Computed values

| crystal | system | method | remark | result |
|---|---|---|---|---|
| amorphous InGaZnO$_4$ cooled from the melt at 3 K/ps | In atom (bonded to 4 O at 2.04 to 2.19 Å), quenched structure 7, no defects | LAK on r2SCAN geometries | such values missed their lab check, which had only other elements; a learned potential made the glass | ¹¹⁵In nuclear quadrupole coupling constant (C_Q) -309 MHz |
| F⁻-mediated splitting of SiF$_3$-OSi(OSiH$_3$)$_3$ (SiO$_2$ model cluster) at its Si–O bond under aqueous conditions | plus 3 explicit H2O, etchant conc. 1 M, proceeding associatively | ωB97M-V/C-PCM//B3LYP-D4 | this method missed its lab check | activation free energy at 25 °C (largest rise from the reactants or any earlier minimum) 43.1 kJ mol⁻¹; log₁₀(k$_{TST}$/s⁻¹) per bond (25 °C, [etchant] = 1 M) 5.2 |
| gaseous Y(SH) | name: (sulfanyl)yttrium | binary-encounter-Bethe (BEB) theory on Hartree-Fock orbitals with an ωB97M-V threshold | not checked against measurements; Hartree-Fock's electronic state may differ from DFT's | maximum total EI cross section 10.7 Å²; electron energy at the peak of the ionisation cross section 48 eV |
| Mo(110), with half a layer of O in threefold hollows (2×1) | Ru atom (in C8H8O2Ru; bonded to 4 C, and to O and 3 Mo of the surface) of reacted tricarbonyl(1,3-cyclohexadiene)ruthenium (split into C8H8O2Ru (on Mo and O) and CO (on Mo)), coverage 0.89 per nm² | r2SCAN ΔSCF on r2SCAN+rVV10 geometries | its lab check passed, but had no case like this; its calibration, in a metal, may not carry over; other products may be lower; less sure for a transition metal in a compound | binding energy of the Ru 3d5/2 photoemission line (zero at the Fermi level, calibrated using one measured line) 280.26 eV |
| c-Si | substitutional rhenium (ReSi), global-minimum configuration found for each charge state | HSE06 | - | lowest eigenvalue of the elastic dipole tensor in charge state 0 (positive for lattice expansion) 0.7 eV; median of the three elastic dipole tensor eigenvalues for the defect with charge 0 (positive when the crystal tends to expand) 0.7 eV; highest principal component of the elastic dipole tensor, P$_{max}$ (charge state 0, positive for expansion of the host) 2.2 eV |
| fcc Cu(110) with one adsorbed O atom per cell | 108 Å² surface cell | r2SCAN + Boltzmann transport | this method missed its lab check | non-specularity 1 − p of electron scattering (0 if specular) 0.395; direction-averaged (ρ − ρ$_{bulk}$)·d per surface of a thick film 5.20 μΩ cm nm; one surface's contribution to (ρ − ρ$_0$)d in a thick film with current along [1-10] 4.47 μΩ cm nm; one surface's contribution to (ρ − ρ$_0$)d in a thick film with current along [001] 5.93 μΩ cm nm; σ$_d$ (diffuse scattering, per defect) 31.0 Å²; defect-induced increase in the resistivity-thickness product, scaled to a defect density of 1 nm⁻² 4.07 μΩ cm nm |
| CO adsorption complex on OH-covered amorphous HfO$_2$, with 6.7 OH groups/nm² | adsorbed without dissociation, 0.84/nm² | r2SCAN+rVV10 | not checked against measurements; one small patch, and a learned potential made the glass | binding energy to the surface (negative if bound) -0.48 eV |
| Mo(PF$_3$)$_5$ adspecies on the Si termination of tetragonal MoSi$_2$(112) | - | r2SCAN+rVV10//rev-vdW-DF2 | the same calculation in rev-vdW-DF2 missed its lab check | formation energy referenced to solid Mo and gas-phase HF, PH$_3$ and H$_2$ -11.53 eV |
| β-SiC | beryllium-for-silicon substitution (BeSi), defects of charge -2 at 1 × 10²⁰ cm⁻³, no scattering by free electrons or holes | r2SCAN + T-matrix and Boltzmann transport | this method missed its lab check on dopants that give free carriers; the defect's scattering is probably a little low; the change in the bonds probably reaches beyond the atoms calculated | lattice thermal conductivity at room temperature with defect scattering from force-constant changes only 347 W/(m·K) |
| TiSi$_2$(001) (Strukturbericht C54, clean surface) | surface Ti atom (bonded to 8 Si, and to C of the adsorbate; level with the adsorbate-free surface's top heavy atom) beside reacted GaEt3 (split into C4H10Ga (on Si and Ti) and C2H5 (on Si and Ti)), at a coverage of 0.64/nm² | PBEsol ΔSCF on r2SCAN+rVV10 geometries | its lab check passed, but had no case like this; the thin slab distorts; the surface is metastable, as it has a lower form; other products may be lower | ΔBE(Ti 2p3/2) vs. the substrate peak 0.37 eV |
| clean Ru(0001) | reaction Si(OH)(OtBu)3 → C12H27O4Si* + H* (by O-H scission; Si(OH)(OtBu)3 = tris(tert-butoxy)(hydroxy)silane), 1.01 nm² surface unit cell | optB88-vdW//r2SCAN+rVV10 | not checked against measurements | ΔE$_{rxn}$ (separated reactants → adsorbed products, surface annealed) -2.47 eV |
| the gas-phase dissociative electron attachment e⁻ + InMe2(nBu) → InMe(nBu) + CH3⁻ | - | PBE0-D3(BJ)//ωB97X-D3(BJ) | not checked against measurements | thermochemical onset at 0 K 2.69 eV |
| zero-bias (short-circuit) FE-Hf$_{0.5}$Zr$_{0.5}$O$_2$(001) (Pca2_1) capacitor with two LaO-terminated LaNiO$_3$(001) contacts | 8 cation planes thick, ordered alloy, cubic perovskite LaNiO3 strained to fit the film, abrupt single-domain model, polarization counted from cubic fluorite, planes counted from the interface that the polarization points away from | r2SCAN+rVV10 | not checked against measurements; the electrode is strained by up to 6.2%; an electrode reconstructed | out-of-plane component of the cation–anion relative polar displacement for cation layer 2 0.28 Å; out-of-plane component of the cation–anion relative polar displacement for cation layer 3 0.28 Å; out-of-plane component of the cation–anion relative polar displacement for cation layer 4 0.28 Å; out-of-plane component of the cation–anion relative polar displacement for cation layer 5 0.28 Å; out-of-plane component of the cation–anion relative polar displacement for cation layer 6 0.28 Å; out-of-plane component of the cation–anion relative polar displacement for cation layer 7 0.27 Å |
| Sr$_5$Ti$_4$O$_{13}$ member of the Ruddlesden-Popper homologous series | stress-free, space group Ccce, the ideal Ruddlesden-Popper cell's axes a ≤ b, single domain at 0 K and fixed strain | r2SCAN+rVV10 with PBEsol's Born charges and ε∞ | this method missed its lab check; a very soft mode makes the permittivity uncertain along one axis; functionals disagree over twofold along one direction; functionals disagree on whether it's polar; the soft mode is very sensitive to the pseudopotentials | ε$_s$ along a 570; b-axis static k value 570; static ε$_r$ along c 48.5 |
| CH$_3$O(ads) on Co(0001) | 0.85 nm² surface supercell | rev-vdW-DF2 | not checked against measurements | ΔE$_f$ per adsorbate at θ = 1.2 nm⁻² (ref. CH$_4$(g), H$_2$O(g), H$_2$(g)) 0.34 eV; ΔE$_f$ per adsorbate at θ = 2.4 nm⁻² (ref. CH$_4$(g), H$_2$O(g), H$_2$(g)) 0.41 eV; ΔE$_f$ per adsorbate at θ = 3.5 nm⁻² (ref. CH$_4$(g), H$_2$O(g), H$_2$(g)) 0.43 eV; ΔE$_f$ per adsorbate at θ = 4.7 nm⁻² (ref. CH$_4$(g), H$_2$O(g), H$_2$(g)) 0.48 eV; ΔE$_f$ per adsorbate at θ = 5.9 nm⁻² (ref. CH$_4$(g), H$_2$O(g), H$_2$(g)) 0.53 eV; ΔE$_f$ per adsorbate at θ = 7.1 nm⁻² (ref. CH$_4$(g), H$_2$O(g), H$_2$(g)) 0.57 eV |
| a free-standing (100) film of 6 cation layers cut from rutile (P42/mnm) TiO2 | 2×2 cell, with 3 × (O replaced by NH) on each face per 54 Å² cell | r2SCAN+rVV10 | not checked against measurements; sensitive to the arrangement of H | average bond length of NH bonded to 2 cations on the surface with the lower vacuum level 1.93 Å; mean net charge per NH from Bader analysis (bound to 2 cations, lower-vacuum-level face) -0.99 e; average bond length of NH$_2$ bonded to 2 cations on the surface with the lower vacuum level 2.11 Å; mean net charge per NH$_2$ from Bader analysis (bound to 2 cations, lower-vacuum-level face) -0.55 e; ⟨d$_M$–O⟩ for μ_2-O at the lower-E$_{vac}$ surface 1.85 Å; average Bader charge of 2-fold cation-coordinated oxygen at the lower-vacuum-level surface -1.09 e |
| hydrogen adatom on the (111) face of rhodium with a pre-existing adlayer of 1.3 2,4-pentanedionate ligands per nm² | 1.57 nm² cell, acac: acetylacetonate | rev-vdW-DF2 | this method missed its lab check on clean surfaces; the clean surface's cell may differ in width | change in E$_{ads}$ with respect to the pristine surface (positive = less strongly bound) 0.01 eV |
| B-doped wurtzite GaN with B on 25% of cation sites | σ = 0, Ga$_{36}$B$_{12}$N$_{48}$ SQS (one configuration), homogeneous P reversal, wurtzite → h-BN-like → inverted wurtzite | LDA | the same calculation in r2SCAN+rVV10 missed its lab check; real films switch at far lower fields | intrinsic coercive field from max. dE/dP along the path, forward switching 32.9 MV/cm; intrinsic coercive field from the maximum slope of the switching path, backward 35.6 MV/cm |
| aqueous etch step in which F⁻ breaks the Si-O bond of Si(OH)$_2$F-OH | plus 3 explicit H2O, etchant conc. 1 M, proceeding associatively | LC-ωPBE-D3(BJ)/SMD//B3LYP-D4 | this method missed its lab check; the change with temperature is unreliable | log₁₀(k$_{TST}$/s⁻¹) per bond (80 °C, [etchant] = 1 M) -1.4 |
| IrCp(CO)2 adsorbed on Ir(111) | - | detailed balance with unit sticking on rev-vdW-DF2 | this method missed its lab check on binding energies | log10(k$_d$/s⁻¹) for desorption at 200 °C -18.5; log10(k$_d$/s⁻¹) for desorption at 300 °C -11.9; log10(k$_d$/s⁻¹) for desorption at 400 °C -7.3 |
| amorphous SiO$_2$ with 4.1 OH/nm² | reaction hexyne → C6H10(HO)* (in which the surface's Si-O bond parts, with what it took from the surface in brackets; hexyne = 3-hexyne), 1.45 nm² surface unit cell | optB88-vdW//r2SCAN+rVV10 | r2SCAN+rVV10 missed its lab check on barriers; one patch of a glass that a learned potential made; the slab has a lower form | E$_{TS}$ − E$_{IS}$, with the adsorbed state as initial state (IS) 2.02 eV; transition-state level, with the zero of energy at the separated reactants 1.01 eV |
| bare (100) face of TiN | reaction RuO4 → RuO3* + O* at a full inhibitor layer of butanethiol (bound by BuSH → C4H9S* + ½ H2; 5.6 per nm²), less one molecule per cell,, 1.78 nm² surface unit cell | rev-vdW-DF2//r2SCAN+rVV10 | not checked against measurements; the inhibitors move aside, over an unknown barrier; the reference layer relaxed to a lower form | reaction energy from the separated reactants to the adsorbed products -4.11 eV |
| gaseous CoCp(N2) | name: (cyclopentadienyl)(dinitrogen)cobalt | ωB97M-V//ωB97X-D3(BJ) | - | ΔE$_{relax}$ (cation, neutral geometry → cation geometry) -0.18 eV |
| amorphous In-Ga-Zn oxide (In:Ga:Zn = 4:2:3) | O atom (bonded to 1 In, 1 Ga and 1 Zn; 3.83 Å from the defect) at an O vacancy holding one H (charge -1; as H on metal; the missing O was bonded to 2 In and 2 Zn; nearest metals Zn at 1.8 Å, Zn at 1.9 Å, In at 2.1 Å, In at 2.5 Å and Zn at 3.6 Å) | r2SCAN | not checked against measurements; a learned potential made the glass; it may ionize in a larger cell; metals trap two of the electrons, and in HSE06 such forms are almost never as stable as charge +1; without the cell's charged background, about 0.2 eV higher per unit of positive charge; with the core hole its sign may differ | initial-state ΔBE(O 1s) vs. the O mean in the defect-free film -0.28 eV; initial-state O 1s core-level binding energy shift relative to the same atom in the defect-free structure 0.20 eV |